First-principles data

Crystal	Symmetry	System	Method	Remark	Result
RhRu2U	P4/mmm, #123	-	r2SCAN	-	bare intraband plasma frequency ħω_p 5.63 eV; lowest unscreened intraband plasma energy over electric-field directions 5.25 eV; lowest plasmon energy ħω_pl 11.75 eV; quasi-static Q_LSPR (−ε1/ε2) at 633 nm 0.01; percentage of solar radiation absorbed by an opaque slab 35 %; T_vis of a 10 nm film 12 %
Cs2TlCrI6	Fm-3m	-	r2SCAN+U+rVV10	-	volume per atom 43 Å³ per atom
BaF8Pu2	P-1, #2	-	r2SCAN+U	-	shortest Pu–F distance 2.31 Å; shortest Ba–F distance 2.61 Å
IrSr4	Cmce, #64	-	r2SCAN+rVV10	metallic, and in good metals electrons carry most of the heat	bulk/shear modulus ratio 1.70; speed of sound (longitudinal) 2.72 km s⁻¹; sound velocity vT (shear mode) 1.56 km s⁻¹; mean acoustic wave velocity 1.73 km s⁻¹; ΘD 146 K; glass limit of κ_lat 0.26 W m⁻¹ K⁻¹
Co3PtZr2	R-3m, #166	-	r2SCAN + spin-orbit coupling	-	orbital magnetic moment of zirconium with spins along c -0.010 Bohr magnetons; orbital magnetic moment of cobalt with spins along c 0.061 Bohr magnetons; orbital magnetic moment of platinum with spins along c 0.006 Bohr magnetons; mL(Zr) with spins along the a direction -0.015 Bohr magnetons; mL(Co) with spins along the a direction 0.075 Bohr magnetons; mL(Pt) with spins along the a direction 0.014 Bohr magnetons
CrCs2N5O15	P3_221, #154	-	r2SCAN+U	-	principal component of the electric field gradient at the chromium site 3.15 ×10²¹ V/m²; EFG asymmetry (Cr) 0.27; absolute value of the nuclear quadrupole coupling constant of chromium 11.4 MHz; highest zero-field quadrupole resonance frequency of the Cr nuclei 5.78 MHz
HgLi2O2	I4/mmm, #139	-	r2SCAN	-	mh (∥ ab) 1.4 m0; hole effective mass along [001] 2.6 m0
AgS2Sc	R-3m, #166	-	r2SCAN	-	density of states effective mass for electrons 1.1 m0; electron effective density of states (Nc) at 300 K 2.8e+19 cm⁻³; splitting between the lowest and second-lowest conduction bands 0.76 eV; mh 0.59 m0; mh* (DOS) 0.93 m0; effective density of states for holes at T = 300 K 2.2e+19 cm⁻³
B4Nb3Ti	Pmm2, #25	-	r2SCAN	-	ΔEf -0.9 eV atom⁻¹
Ca2O6TiV	P2_1/m, #11	-	r2SCAN+U	-	Curie–Weiss θ -45 K
BeB2H6	Ibam	-	r2SCAN+rVV10	-	ΔEf -0.1 eV atom⁻¹
Y3Mg3NiPt2	P-62m	-	r2SCAN	-	ΔEf -0.8 eV atom⁻¹
Ru4RhPt	C2/m	-	r2SCAN	-	volume per atom 14 Å³ per atom
C14H14ClN	P-1, #2	-	r2SCAN+rVV10	-	effective mass of holes at 22° to the bc-plane normal 2.7 m0; m*h (9° off [1−1−1]) 6.3 m0; m*h (13° off [01−1]) 35 m0
Co2Y4Zn3	P2/m, #10	-	r2SCAN	-	N_4d(EF) of Y in states/(eV·Y atom) 0.73; N_3d(EF) of Co in states/(eV·Co atom) 0.47; N_3d(EF) of Zn in states/(eV·Zn atom) 0.008
Cl6KMoSr	P-31c, #163	-	r2SCAN+U+rVV10	-	principal component of the electric field gradient at the chlorine site 10.3 ×10²¹ V/m²; EFG asymmetry (Cl) 0.38; absolute value of the nuclear quadrupole coupling constant of chlorine 20.4 MHz; highest zero-field quadrupole resonance frequency of the Cl nuclei 10.4 MHz
NiPtCu6	P4/mmm	-	r2SCAN	-	worst-axis resistivity scaling figure of merit ρ0 × λ 9.02 ×10⁻¹⁶ Ω m²
Ag2CrS6Zr2	P2/c, #13	-	r2SCAN	-	shortest Cr–S distance 2.46 Å; shortest Zr–S distance 2.55 Å; shortest Ag–S distance 2.59 Å
AlBiO3	Pnma, #62	-	r2SCAN	-	electron m* (∥ b) 0.28 m0; conduction-band effective mass along a 0.49 m0; c-axis electron effective mass 0.74 m0
Pt2SiSnTi2	Pm, #6	tin-119 Mössbauer spectra	r2SCAN	-	average isomer shift relative to CaSnO3 or SnO2 1.47 mm/s
K2CeUO6	Fm-3m	-	HSE06	-	theoretical VBM–CBM gap 3.8 eV
In6O12Sb	R-3, #148	-	r2SCAN	-	n(In 5s) per atom summed over filled states 0.5; indium 5s band centre (filled states only, Fermi level at zero) -4.64 eV; n(In 5p) per atom summed over filled states 0.7; indium 5p band centre (filled states only, Fermi level at zero) -2.87 eV; n(Sb 5s) per atom summed over filled states 0.7; antimony 5s band centre (filled states only, Fermi level at zero) -7.57 eV
Ca2VO4	I-42d	-	r2SCAN+U shifted to the HSE06 gap	-	direct absorption edge (α = 1 μm⁻¹) 3.76 eV; theoretical offset of the absorption onset above the band gap 0.92 eV; direct absorption edge (α = 10 μm⁻¹) 4.89 eV; absorption coefficient at 589 nm from direct transitions 0.00 per μm; theoretical maximum power conversion efficiency of a 0.5 μm thick solar cell from direct absorption 1.0 %
C15H9Br3N2O4S	P-1, #2	-	r2SCAN+rVV10	-	principal component of the electric field gradient at the sulfur site 3.79 ×10²¹ V/m²; EFG asymmetry (S) 0.10; absolute value of the nuclear quadrupole coupling constant of sulfur 6.35 MHz; highest zero-field quadrupole resonance frequency of the S nuclei 3.18 MHz